At the SevenNet-l3i5 (machine-learned potential) level, Zr6IrSe2 [P-62m] shows an elastic constant C44 of 51.94 GPa, a Poisson's ratio (Hill average) of 0.370, a longitudinal speed of sound in a polycrystal of 4.524 km/s, a transverse speed of sound in a polycrystal of 2.055 km/s and an elastic Debye temperature of 252.9 K.
According to HSE06, MgMnPtRh [#216] has an elastic constant C44 of 94.98 GPa, a largest spin moment on one atom of 4.317 μB, a Poisson's ratio (Hill average) of 0.279, a longitudinal speed of sound in a polycrystal of 4.852 km/s, a transverse speed of sound in a polycrystal of 2.686 km/s and an elastic Debye temperature of 362.1 K.
At the SevenNet-0 (machine-learned potential) level, CuF6Pb [#163] shows an elastic constant C44 of 23.87 GPa, a Poisson's ratio (Hill average) of 0.197, a longitudinal speed of sound in a polycrystal of 3.002 km/s, a transverse speed of sound in a polycrystal of 1.844 km/s and an elastic Debye temperature of 246.1 K.
According to r2SCAN, Co3FeSc2 [#194] (remark: doubtful) has an elastic constant C44 of 36.02 GPa, a Poisson's ratio (Hill average) of 0.377, a longitudinal speed of sound in a polycrystal of 5.381 km/s, a transverse speed of sound in a polycrystal of 2.388 km/s and an elastic Debye temperature of 332.7 K.